α-quartz silica, C_i center, charge +2, atom: Si with 3 O at 1.56 to 1.78 Å, 1 C at 1.88 Å and 1 Si at 2.46 Å, part of the defect by DFT-r2SCAN (remark: metastable, as the same atoms form a lower defect) → net Bader charge on Si in the ground state 3.09 e, Δq_Bader(Si) relative to the pristine bulk -0.14 e
F-terminated Si(111) (one F per top-layer Si atom), surface Si atom (bonded to 4 Si; 2.4 Å below the surface's top heavy atom; one of 9 alike) by r2SCAN on r2SCAN+rVV10 geometries (remark: an idealized termination) → Si Bader charge (ground state) 0.09 e, Q_Bader of Si (final state, incl. core-hole charge) -1.56 e
4H-SiC(0001) surface with each topmost Si atom capped by one H atom, surface Si atom (bonded to 3 C, and to O of the adsorbate; level with the adsorbate-free surface's top heavy atom; one of 2 alike) beside reacted O2 (split into 2 × OH (with H from the slab, on Si)), surface concentration Γ = 1.02 nm⁻² by r2SCAN on r2SCAN+rVV10 geometries (remark: other products may be lower) → Si Bader charge (ground state) 2.89 e, Q_Bader of Si (final state, incl. core-hole charge) 2.13 e, spread of initial-state Si 2p3/2 binding-energy shifts over like sites (maximum minus minimum) 0.20 eV
bare β-Si3N4 (0001) surface, surface Si atom (bonded to 3 N, and to C of the adsorbate; 0.2 Å below the adsorbate-free surface's top heavy atom; one of 3 alike) beside reacted InMe3 (split into In (on N) and 3 × CH3 (on Si)), surface concentration Γ = 0.67 nm⁻² by r2SCAN on r2SCAN+rVV10 geometries (remark: the surface is metastable, as it has a lower form; other products may be lower) → Si Bader charge (ground state) 2.98 e, Q_Bader of Si (final state, incl. core-hole charge) 2.60 e